Simulation summary

Compound & Space group & Case & Functional & Result \\
\hline
Mo₃ReS₅Se₃ & P3m1, no. 156 & +0.8% (0001) biaxial strain & PBE+D3(BJ) & a 3.237 Å; c-axis length 24.31 Å; density 6.558 g/cm3; average distance from each atom to its closest neighbor 2.435 Å; minimum first-shell coordination distance d_min of S 2.389 Å; maximum first-shell S–neighbour separation r_max 2.410 Å \\
Al₄SbPS₃ & P-6m2, no. 187 & pressurized to 4 GPa & PBE & a 7.569 Å; c-axis length 3.633 Å; density 3.288 g/cm3; average distance from each atom to its closest neighbor 2.419 Å; minimum first-shell coordination distance d_min of P 2.319 Å; maximum first-shell P–neighbour separation r_max 2.319 Å \\